Relaxed structures from a DFT study of a Ga vacancy near the interface of SiO2 on the polar faces of GaN

They can include metastable forms and reference structures, such as a clean host or a free molecule. Learned potentials proposed many of the starting structures, and made any amorphous part.

A periodic cell (Ga78H6N75O73Si33, charge +2, net moment 1 μB), relaxed in r2SCAN:
265
Lattice="11.4786 0 0 -0.4415 11.4701 0 0.483 -0.349 25.1699" pbc="T T T"
N 2.296 8.844 0.428
N 8.457 7.18 0.494
N 4.576 11.107 0.584
N 9.377 4.177 0.702
N 6.241 4.878 0.739
N 3.213 5.733 0.705
N 0.113 6.476 0.705
N 5.396 8.003 0.656
N 1.877 0.458 0.846
N 10.71 9.552 0.819
N 10.31 1.191 0.911
N 7.189 1.932 0.9
N 1.003 3.469 0.85
N 7.718 10.343 0.87
N 4.1 2.723 0.965
Ga 1.873 7.059 1.248
Ga 10.248 7.723 1.233
Ga 4.062 9.339 1.19
Ga 6.735 0.119 1.318
Ga 3.706 0.883 1.323
Ga 8.006 5.422 1.256
Ga 7.184 8.509 1.259
Ga 1.031 10.084 1.302
Ga 8.972 2.434 1.428
Ga 2.755 4.001 1.427
Ga 11.116 4.741 1.352
Ga 4.986 6.198 1.35
Ga 0.563 1.706 1.491
Ga 5.867 3.192 1.519
Ga 9.474 10.888 1.455
N 8.05 5.489 3.248
N 1.892 7.043 3.247
N 10.247 7.774 3.228
N 7.173 8.496 3.228
N 4.083 9.317 3.197
N 6.738 0.115 3.341
N 3.668 0.89 3.326
N 11.136 4.723 3.322
N 4.979 6.248 3.296
N 1.015 10.068 3.278
N 0.571 1.674 3.425
N 8.943 2.434 3.396
N 5.861 3.184 3.443
N 2.758 3.977 3.37
N 9.411 10.835 3.427
Ga 7.619 10.274 3.684
Ga 1.903 0.373 3.948
Ga 3.215 5.772 3.941
Ga 0.114 6.522 3.893
Ga 8.503 7.253 3.931
Ga 5.401 8.041 3.911
Ga 2.347 8.81 3.915
Ga 10.747 9.519 3.921
Ga 4.519 11.067 3.926
Ga 10.277 1.173 4.002
Ga 7.184 1.899 3.986
Ga 4.071 2.678 3.989
Ga 0.991 3.478 3.986
Ga 9.364 4.248 3.959
Ga 6.309 5 3.963
N 5.374 8.057 5.838
N 1.877 0.376 5.92
N 7.175 1.893 5.944
N 0.989 3.463 5.929
N 9.355 4.245 5.923
N 6.305 5.003 5.924
N 3.242 5.763 5.9
N 0.135 6.525 5.883
N 8.551 7.264 5.85
N 2.349 8.831 5.894
N 10.759 9.543 5.897
N 4.519 11.084 5.916
N 10.258 1.149 5.971
N 4.072 2.688 5.955
N 7.547 10.011 5.96
Ga 8.929 2.467 6.542
Ga 5.841 3.243 6.547
Ga 2.75 4.004 6.547
Ga 11.138 4.739 6.519
Ga 5.02 6.318 6.542
Ga 1.915 7.035 6.493
Ga 10.246 7.774 6.52
N 7.296 9 6.529
Ga 6.591 0.236 6.626
Ga 3.618 0.902 6.555
Ga 0.602 1.686 6.562
Ga 8.039 5.571 6.563
Ga 4.13 9.284 6.555
Ga 1.043 10.069 6.577
Ga 9.598 10.842 6.601
N 1.93 7.051 8.433
N 6.76 0.114 8.535
N 3.643 0.892 8.513
N 0.6 1.664 8.523
N 8.91 2.453 8.472
N 5.842 3.226 8.502
N 2.718 4.01 8.497
N 11.135 4.717 8.474
N 5.012 6.289 8.535
N 10.237 7.812 8.496
N 9.42 10.795 8.506
N 8.017 5.533 8.555
N 4.153 9.311 8.55
N 1.011 10.089 8.567
Ga 10.272 1.202 9.042
Ga 0.167 6.514 9.002
Ga 4.043 2.725 9.074
Ga 9.376 4.222 9.132
Ga 7.161 1.973 9.16
Ga 0.974 3.464 9.194
Ga 3.205 5.768 9.179
Ga 2.332 8.791 9.161
Ga 4.516 11.12 9.172
Ga 1.904 0.399 9.251
Ga 6.258 4.982 9.254
Ga 8.597 7.199 9.277
Ga 5.361 7.998 9.293
Ga 10.76 9.525 9.257
Ga 7.694 10.436 9.252
N 10.227 1.177 10.907
N 0.218 6.529 10.865
N 3.982 2.761 10.955
N 7.12 1.956 11.094
N 9.35 4.207 11.07
N 3.225 5.771 11.1
N 2.376 8.803 11.106
N 4.527 11.157 11.137
N 0.892 3.432 11.217
N 8.506 7.272 11.203
N 7.736 10.369 11.15
N 1.925 0.413 11.298
N 6.209 4.952 11.259
N 5.475 8.06 11.262
N 10.788 9.484 11.278
Ga 11.102 4.848 11.615
Ga 4.112 9.359 11.563
Ga 6.78 0.178 11.749
Ga 0.43 1.578 11.738
Ga 8.921 2.419 11.687
Ga 10.366 7.59 11.733
Ga 9.555 10.913 11.736
Ga 3.739 1.064 11.782
Ga 5.707 3.12 11.754
Ga 2.712 4.002 11.803
Ga 8.004 5.43 11.796
Ga 1.891 6.999 11.798
Ga 7.264 8.612 11.93
Ga 1.101 10.043 11.945
Ga 4.902 6.244 11.993
O 10.612 6.069 13.052
O 10.973 0.351 13.201
O 4.889 2.036 13.213
H 2.742 3.95 13.325
H 1.662 6.929 13.303
O 8.918 1.971 13.437
O 6.198 11.257 13.463
O 8.18 5.312 13.572
O 7.432 8.92 13.708
O 1.485 9.786 13.676
O 4.82 6.382 13.798
Si 9.824 0.937 14.281
Si 9.602 5.589 14.263
Si 7.088 10.336 14.443
O 8.516 11.109 14.74
Si 4.971 2.43 14.83
O 6.068 3.646 14.861
O 10.162 4.245 14.926
O 3.171 8.081 14.88
Si 2.405 9.505 14.963
O 3.575 10.644 14.955
Si 3.939 6.679 15.134
O 3.516 2.914 15.331
O 2.832 5.485 15.311
O 9.636 6.837 15.284
O 10.582 1.694 15.479
O 5.459 1.2 15.74
O 0.992 3.508 15.674
O 6.116 10.234 15.741
Si 10.905 3.223 15.941
Si 2.502 4.028 15.941
O 7.383 5.855 16.022
Si 4.75 11.084 15.997
Si 6.784 4.329 16.16
O 1.559 9.579 16.317
O 4.792 6.805 16.538
Si 8.527 6.959 16.45
O 7.912 3.308 16.693
O 8.204 8.54 16.652
O 10.519 9.879 16.852
O 5.62 4.458 17.284
O 10.353 3.387 17.466
O 2.63 4.121 17.522
Si 0.507 9.599 17.521
Si 9.043 9.661 17.496
O 4.225 10.819 17.496
O 8.13 10.985 17.675
Si 5.273 5.947 17.858
O 9.125 6.482 17.872
Si 8.823 3.218 18.045
O 0.536 8.166 18.296
O 0.915 10.797 18.549
O 6.608 6.444 18.676
O 8.588 1.83 18.815
Si 2.753 4.875 18.93
O 4.066 5.833 18.916
Si 4.886 -0.169 19.032
Si 8.023 0.328 18.986
O 9.397 9.206 19.016
O 6.432 0.282 19.13
O 8.35 4.373 19.087
Si 8.138 5.982 19.063
O 1.463 5.808 19.213
O 4 1.165 19.299
Si 0.998 7.309 19.595
O 2.92 3.668 19.968
O 4.044 10.049 20.007
Si 1.202 -0.127 20.076
O 2.269 8.061 20.249
O 1.642 1.417 20.286
Si 3.125 2.108 20.297
O 8.159 11.093 20.336
Si 9.439 10.114 20.369
O 8.597 6.633 20.459
O 10.708 11.101 20.514
O 11.234 7.155 20.647
Si 2.881 9.39 20.939
O 1.706 10.493 21.071
Si 9.772 7.377 21.289
O 9.464 8.959 21.49
O 3.943 2.199 21.69
O 5.363 0.047 22.301
O 3.253 8.949 22.473
Si 4.831 1.472 22.801
O 9.675 6.749 22.812
O 5.743 8.94 23.371
O 4.919 4.458 23.5
O 11.065 4.563 23.54
O 1.123 7.631 23.495
O 6.043 2.224 23.591
O 9.749 2.209 23.633
O 8.367 4.422 23.639
O 2.319 5.015 23.554
O 6.969 6.541 23.63
O 1.117 1.187 23.734
Ga 5.588 10.676 23.732
O 7.774 -0.267 23.846
O 4.262 6.898 23.777
Si 2.282 8.692 23.761
Ga 6.603 3.996 23.948
Ga 0.759 5.883 23.9
Si 8.528 7.013 23.916
O 8.314 8.609 23.86
O 1.611 10.181 23.883
O 9.909 10.637 23.851
O 3.707 0.992 23.95
Si 9.788 3.754 24.041
Si 5.726 7.538 24.048
Ga 10.852 0.886 24.085
Si 3.769 5.368 24.07
Si 2.304 0.262 24.246
Si 8.442 10.146 24.248
H 7.644 1.569 25.042
H 1.496 3.068 24.995
H 11.147 9.325 24.971
H 4.674 2.406 25.119

A periodic cell (Ga78H6N75O73Si33, charge +1), relaxed in r2SCAN:
265
Lattice="11.4786 0 0 -0.4415 11.4701 0 0.483 -0.349 25.1699" pbc="T T T"
N 2.3 8.871 0.425
N 8.471 7.226 0.505
N 4.607 11.151 0.601
N 9.387 4.208 0.691
N 6.259 4.893 0.731
N 3.222 5.751 0.713
N 0.125 6.502 0.705
N 5.427 8.032 0.715
N 1.897 0.484 0.845
N 1.013 3.493 0.846
N 10.711 9.591 0.825
N 7.735 10.392 0.83
N 10.321 1.212 0.901
N 7.205 1.946 0.896
N 4.113 2.749 0.965
Ga 10.267 7.757 1.247
Ga 4.059 9.389 1.15
Ga 3.722 0.911 1.343
Ga 8.022 5.453 1.256
Ga 4.999 6.191 1.331
Ga 1.88 7.083 1.254
Ga 7.249 8.592 1.292
Ga 1.028 10.116 1.31
Ga 6.773 0.135 1.382
Ga 8.987 2.459 1.426
Ga 2.761 4.016 1.435
Ga 11.125 4.765 1.356
Ga 0.57 1.727 1.492
Ga 5.886 3.203 1.516
Ga 9.459 10.919 1.493
N 8.052 5.518 3.237
N 1.901 7.066 3.248
N 10.252 7.798 3.229
N 4.078 9.354 3.203
N 3.684 0.908 3.333
N 11.148 4.748 3.316
N 4.989 6.272 3.311
N 7.222 8.603 3.293
N 1.022 10.089 3.28
N 6.762 0.144 3.352
N 0.593 1.7 3.414
N 8.958 2.465 3.378
N 5.868 3.215 3.433
N 2.772 4.003 3.372
N 9.419 10.875 3.424
Ga 5.431 8.084 3.578
Ga 3.207 5.793 3.948
Ga 0.11 6.546 3.912
Ga 2.336 8.83 3.921
Ga 10.736 9.553 3.94
Ga 4.553 11.11 3.948
Ga 1.913 0.395 3.963
Ga 10.297 1.206 4.019
Ga 7.202 1.934 4.001
Ga 4.086 2.7 3.998
Ga 0.997 3.498 3.994
Ga 9.374 4.269 3.964
Ga 6.333 5.011 3.978
Ga 8.518 7.272 3.957
Ga 7.655 10.385 4.061
N 1.911 0.379 5.919
N 7.187 1.914 5.933
N 4.082 2.7 5.95
N 0.992 3.472 5.924
N 9.366 4.249 5.91
N 6.306 4.992 5.928
N 3.236 5.782 5.901
N 0.129 6.545 5.881
N 8.534 7.218 5.853
N 2.351 8.833 5.891
N 10.7 9.573 5.892
N 4.604 11.075 5.915
N 10.291 1.177 5.96
N 5.654 8.039 6.077
N 6.688 8.505 6.373
Ga 6.87 0.086 6.528
Ga 8.95 2.469 6.538
Ga 11.136 4.749 6.532
Ga 1.888 7.041 6.531
Ga 10.202 7.802 6.545
Ga 9.337 10.839 6.51
Ga 3.663 0.912 6.565
Ga 0.598 1.676 6.572
Ga 5.871 3.184 6.569
Ga 2.731 3.982 6.568
Ga 8.059 5.542 6.605
Ga 0.961 10.099 6.588
Ga 4.947 6.066 6.689
Ga 3.963 9.462 6.681
N 1.919 7.038 8.449
N 6.774 0.115 8.487
N 3.647 0.886 8.506
N 0.602 1.655 8.52
N 8.918 2.447 8.459
N 5.84 3.216 8.506
N 2.71 4 8.501
N 11.134 4.708 8.473
N 10.244 7.789 8.492
N 9.397 10.798 8.457
N 8.021 5.493 8.562
N 4.969 6.25 8.581
N 4.102 9.304 8.569
N 0.998 10.083 8.553
N 7.152 8.535 8.661
Ga 10.255 1.156 9.008
Ga 0.134 6.516 9.01
Ga 7.169 1.927 9.127
Ga 4.045 2.719 9.079
Ga 9.366 4.214 9.136
Ga 4.561 11.132 9.147
Ga 1.902 0.388 9.242
Ga 0.959 3.447 9.198
Ga 3.18 5.757 9.223
Ga 8.476 7.285 9.194
Ga 2.299 8.782 9.184
Ga 10.715 9.531 9.203
Ga 7.653 10.294 9.171
Ga 6.277 4.961 9.281
Ga 5.457 8.015 9.26
N 10.227 1.165 10.881
N 0.216 6.512 10.872
N 3.979 2.749 10.956
N 7.116 1.938 11.072
N 9.348 4.191 11.07
N 3.208 5.75 11.133
N 2.36 8.79 11.114
N 7.735 10.359 11.129
N 4.533 11.139 11.114
N 0.888 3.415 11.212
N 8.501 7.249 11.194
N 10.778 9.479 11.242
N 1.925 0.397 11.286
N 6.208 4.941 11.274
N 5.45 8.035 11.276
Ga 4.112 9.335 11.535
Ga 11.095 4.831 11.615
Ga 6.803 0.147 11.719
Ga 0.419 1.556 11.718
Ga 8.917 2.4 11.662
Ga 5.715 3.102 11.742
Ga 10.334 7.581 11.678
Ga 9.525 10.897 11.688
Ga 3.745 1.039 11.757
Ga 2.702 3.978 11.814
Ga 8.015 5.437 11.79
Ga 1.874 6.988 11.815
Ga 7.263 8.602 11.894
Ga 1.076 10.029 11.929
Ga 4.9 6.249 11.996
O 10.626 6.023 13.061
O 10.967 0.332 13.18
O 4.881 2.029 13.209
H 2.71 3.902 13.336
H 1.654 6.927 13.32
O 8.929 1.972 13.422
O 6.629 -0.186 13.453
O 8.183 5.269 13.575
O 7.393 8.916 13.69
O 1.465 9.769 13.669
O 4.796 6.329 13.815
Si 9.82 0.918 14.254
Si 9.605 5.558 14.255
Si 7.069 10.337 14.41
O 8.503 11.1 14.729
Si 4.963 2.417 14.817
O 6.064 3.627 14.864
O 3.167 8.069 14.889
Si 2.391 9.489 14.945
O 3.556 10.633 14.946
O 10.149 4.232 14.969
Si 3.921 6.657 15.137
O 3.513 2.909 15.329
O 2.797 5.479 15.338
O 9.623 6.816 15.273
O 10.571 1.664 15.472
O 5.437 1.191 15.743
O 0.984 3.472 15.69
O 6.106 10.23 15.723
Si 10.894 3.187 15.945
Si 2.49 4.007 15.94
O 7.36 5.848 16.026
Si 4.739 11.072 15.976
Si 6.777 4.316 16.155
O 1.548 9.562 16.308
Si 8.516 6.944 16.433
O 4.77 6.784 16.55
O 8.192 8.524 16.644
O 7.909 3.303 16.698
O 10.506 9.873 16.848
O 5.617 4.438 17.289
O 10.352 3.337 17.481
O 2.631 4.083 17.525
Si 0.497 9.592 17.506
Si 9.025 9.65 17.479
O 4.213 10.8 17.48
O 8.115 10.975 17.669
Si 5.265 5.925 17.859
O 9.111 6.469 17.862
Si 8.817 3.2 18.047
O 0.523 8.168 18.3
O 0.911 10.794 18.532
O 6.598 6.421 18.689
O 8.559 1.818 18.824
Si 2.741 4.855 18.921
O 4.061 5.802 18.925
Si 4.867 -0.178 19.009
Si 8.003 0.312 18.979
O 9.376 9.191 19.002
O 6.412 0.265 19.127
O 8.357 4.36 19.094
Si 8.134 5.967 19.058
O 1.45 5.794 19.186
O 3.985 1.161 19.276
Si 0.994 7.294 19.582
O 2.882 3.655 19.975
O 4.018 10.051 20
Si 1.188 -0.147 20.062
O 2.279 8.028 20.235
O 1.644 1.388 20.302
Si 3.118 2.097 20.286
Si 9.424 10.104 20.349
O 8.136 11.072 20.328
O 8.601 6.62 20.455
O 10.685 11.103 20.481
O 11.239 7.139 20.648
Si 2.866 9.368 20.924
O 1.663 10.44 21.057
Si 9.774 7.37 21.281
O 9.471 8.953 21.473
O 3.96 2.199 21.665
O 5.359 0.047 22.315
O 3.252 8.932 22.457
Si 4.84 1.485 22.789
O 9.676 6.764 22.815
O 4.927 4.471 23.507
O 11.075 4.595 23.531
O 1.113 7.668 23.505
O 5.729 8.982 23.45
O 6.061 2.237 23.564
O 9.779 2.236 23.62
O 8.373 4.43 23.625
O 2.333 5.064 23.551
O 1.136 1.218 23.735
O 6.987 6.577 23.66
O 7.812 -0.224 23.787
O 4.298 6.917 23.813
O 8.325 8.649 23.837
Si 2.284 8.72 23.754
Ga 5.625 10.734 23.759
O 9.938 10.662 23.816
Ga 6.617 4 23.939
Ga 0.763 5.915 23.904
Si 8.546 7.062 23.927
O 1.645 10.219 23.868
O 3.72 1.039 23.95
Si 9.801 3.779 24.033
Ga 10.871 0.908 24.087
Si 3.784 5.39 24.078
Si 5.753 7.569 24.094
Si 2.324 0.297 24.25
Si 8.467 10.19 24.222
H 7.658 1.561 25.039
H 1.507 3.091 24.992
H 11.136 9.369 24.979
H 4.67 2.422 25.118

A periodic cell (Ga78H6N75O73Si33, charge +4, net moment 1 μB), relaxed in r2SCAN:
265
Lattice="11.4786 0 0 -0.4415 11.4701 0 0.483 -0.349 25.1699" pbc="T T T"
N 2.33 8.855 0.434
N 8.486 7.168 0.499
N 4.557 11.11 0.57
N 9.406 4.191 0.694
N 3.247 5.76 0.719
N 0.141 6.488 0.69
N 5.415 8.023 0.652
N 1.893 0.481 0.825
N 1.036 3.498 0.832
N 6.251 4.913 0.752
N 10.754 9.55 0.786
N 10.344 1.231 0.876
N 7.207 1.99 0.876
N 4.117 2.742 0.952
N 7.753 10.348 0.969
Ga 6.726 0.176 1.186
Ga 8.028 5.416 1.241
Ga 1.893 7.075 1.233
Ga 10.279 7.727 1.201
Ga 7.208 8.483 1.216
Ga 4.085 9.348 1.19
Ga 3.711 0.906 1.302
Ga 11.143 4.757 1.33
Ga 1.071 10.102 1.271
Ga 8.996 2.452 1.405
Ga 2.781 4.027 1.417
Ga 5.008 6.233 1.367
Ga 9.572 10.925 1.385
Ga 0.595 1.74 1.46
Ga 5.873 3.225 1.513
N 8.069 5.493 3.244
N 1.916 7.06 3.244
N 10.281 7.787 3.209
N 7.219 8.518 3.243
N 4.13 9.324 3.247
N 6.737 0.16 3.292
N 3.682 0.914 3.314
N 11.157 4.738 3.308
N 1.048 10.083 3.26
Ga 7.666 10.352 3.341
N 0.599 1.702 3.4
N 8.959 2.446 3.376
N 5.87 3.218 3.441
N 2.785 4.011 3.366
N 5.016 6.318 3.358
N 9.475 10.866 3.385
Ga 1.917 0.393 3.926
Ga 9.39 4.25 3.935
Ga 3.235 5.8 3.942
Ga 0.143 6.529 3.873
Ga 8.546 7.257 3.855
Ga 5.478 8.103 3.917
Ga 2.365 8.821 3.897
Ga 10.777 9.534 3.884
Ga 4.541 11.105 3.902
Ga 10.307 1.201 3.966
Ga 7.196 1.922 3.954
Ga 4.083 2.701 3.978
Ga 1.016 3.5 3.969
Ga 6.328 5.021 3.965
N 8.684 7.109 5.793
N 1.867 0.382 5.904
N 10.277 1.178 5.935
N 7.168 1.925 5.915
N 4.067 2.71 5.946
N 1.004 3.486 5.913
N 9.37 4.232 5.904
N 6.3 5.032 5.932
N 3.268 5.803 5.907
N 0.146 6.523 5.871
N 2.369 8.82 5.882
N 10.777 9.538 5.865
N 4.499 11.1 5.898
N 5.594 8.15 6.13
Ga 8.929 2.457 6.535
Ga 11.145 4.736 6.524
Ga 1.915 7.034 6.517
Ga 10.309 7.79 6.537
Ga 3.583 0.939 6.558
Ga 0.619 1.72 6.564
Ga 5.823 3.263 6.557
Ga 2.749 4.023 6.563
Ga 8.043 5.477 6.595
Ga 4.03 9.379 6.634
Ga 1.062 10.079 6.585
Ga 9.754 10.905 6.611
Ga 6.478 0.361 6.66
Ga 4.996 6.251 6.657
N 6.624 8.831 6.794
N 6.779 8.715 8.055
N 1.911 7.044 8.443
N 6.7 0.159 8.517
N 3.603 0.901 8.504
N 0.571 1.659 8.513
N 8.885 2.439 8.453
N 5.815 3.227 8.499
N 2.68 3.997 8.503
N 11.112 4.706 8.47
N 10.235 7.803 8.482
N 9.404 10.793 8.45
N 7.992 5.491 8.552
N 4.938 6.221 8.585
N 4.043 9.333 8.565
N 0.968 10.09 8.56
Ga 10.243 1.192 9.039
Ga 0.168 6.489 9.021
Ga 4.015 2.725 9.095
Ga 7.635 10.385 9.073
Ga 7.136 1.982 9.172
Ga 0.945 3.446 9.22
Ga 9.368 4.177 9.15
Ga 3.154 5.736 9.231
Ga 5.284 7.975 9.228
Ga 2.265 8.786 9.202
Ga 4.463 11.135 9.194
Ga 1.871 0.401 9.272
Ga 6.223 4.958 9.304
Ga 8.699 7.064 9.299
Ga 10.728 9.52 9.271
N 10.189 1.16 10.892
N 0.187 6.517 10.874
N 3.957 2.751 10.967
N 7.69 10.321 10.992
N 7.094 1.948 11.089
N 9.322 4.194 11.074
N 3.181 5.753 11.14
N 2.338 8.791 11.13
N 4.49 11.147 11.136
N 0.854 3.413 11.227
N 8.481 7.248 11.164
N 5.45 8.048 11.187
N 1.897 0.406 11.298
N 6.182 4.935 11.28
N 10.751 9.473 11.272
Ga 11.074 4.837 11.64
Ga 4.087 9.34 11.555
Ga 6.772 0.141 11.68
Ga 8.891 2.403 11.698
Ga 9.491 10.893 11.693
Ga 3.717 1.057 11.816
Ga 0.386 1.551 11.765
Ga 5.681 3.098 11.788
Ga 2.678 3.976 11.837
Ga 7.974 5.411 11.819
Ga 1.855 6.989 11.841
Ga 10.339 7.582 11.761
Ga 7.23 8.609 11.86
Ga 4.875 6.246 11.996
Ga 1.066 10.046 11.973
O 10.568 6.081 13.047
O 10.953 0.34 13.166
O 4.866 2.026 13.222
H 1.595 6.93 13.338
O 8.913 1.966 13.439
H 2.699 3.88 13.354
O 6.239 11.243 13.398
O 8.155 5.319 13.585
O 7.484 8.928 13.622
O 1.455 9.798 13.694
O 4.817 6.445 13.786
Si 9.823 0.93 14.278
Si 9.579 5.588 14.281
Si 7.107 10.322 14.399
O 8.526 11.095 14.725
Si 4.968 2.425 14.848
O 6.056 3.649 14.856
O 10.164 4.232 14.89
O 3.125 8.078 14.889
O 3.581 10.637 14.932
Si 2.39 9.518 14.976
Si 3.931 6.694 15.137
O 2.855 5.469 15.281
O 9.636 6.831 15.299
O 3.516 2.897 15.358
O 10.597 1.689 15.458
O 5.487 1.182 15.717
O 0.994 3.515 15.652
O 6.117 10.204 15.677
Si 10.91 3.223 15.924
Si 2.502 4.029 15.942
O 7.382 5.862 16.027
Si 4.765 11.068 15.972
Si 6.773 4.337 16.162
O 1.562 9.631 16.335
O 4.787 6.822 16.535
Si 8.524 6.966 16.465
O 7.902 3.316 16.687
O 8.206 8.549 16.652
O 10.514 9.896 16.858
O 5.603 4.471 17.276
O 10.349 3.398 17.441
O 2.601 4.152 17.52
Si 0.5 9.624 17.533
Si 9.039 9.672 17.502
O 4.255 10.815 17.477
O 8.111 10.986 17.677
Si 5.264 5.96 17.857
O 9.122 6.498 17.887
Si 8.822 3.228 18.034
O 0.546 8.185 18.294
O 0.895 10.814 18.577
O 6.602 6.447 18.679
O 8.6 1.839 18.804
Si 2.741 4.896 18.932
O 4.055 5.853 18.913
Si 4.89 -0.15 19.01
Si 8.018 0.346 18.982
O 9.404 9.228 19.028
O 6.427 0.316 19.134
O 8.351 4.378 19.084
Si 8.13 5.985 19.069
O 1.454 5.825 19.239
O 3.984 1.172 19.276
Si 0.997 7.332 19.597
O 2.919 3.682 19.963
O 4.048 10.07 19.994
Si 1.197 -0.11 20.102
O 1.641 1.434 20.311
Si 3.125 2.122 20.282
O 2.266 8.08 20.269
O 8.156 11.121 20.339
Si 9.429 10.135 20.38
O 8.588 6.632 20.471
O 10.71 11.103 20.571
O 11.228 7.204 20.651
Si 2.89 9.415 20.924
O 1.72 10.517 21.093
Si 9.76 7.404 21.275
O 9.413 8.977 21.507
O 3.966 2.217 21.671
O 5.428 0.087 22.269
O 3.293 8.991 22.469
Si 4.863 1.5 22.773
O 9.695 6.778 22.812
O 5.791 8.942 23.342
O 4.943 4.491 23.498
O 11.09 4.574 23.53
O 1.162 7.64 23.491
O 9.74 2.23 23.622
O 6.064 2.256 23.589
O 2.341 5.01 23.584
O 6.979 6.546 23.629
O 1.139 1.194 23.703
O 8.392 4.476 23.669
Si 2.318 8.705 23.739
Ga 5.554 10.663 23.692
O 4.266 6.926 23.782
O 3.744 0.983 23.925
Ga 6.622 4.027 23.931
Ga 0.782 5.896 23.869
Si 8.546 6.992 23.911
O 1.625 10.182 23.895
O 9.894 10.662 23.888
O 7.734 -0.281 24.009
Ga 10.871 0.918 24.036
Si 9.811 3.776 24.03
Si 5.74 7.548 24.03
O 8.318 8.601 23.951
Si 3.79 5.388 24.073
Si 2.329 0.272 24.214
Si 8.448 10.142 24.298
H 11.212 9.303 24.935
H 7.66 1.667 25.018
H 1.538 3.111 24.976
H 4.697 2.428 25.105
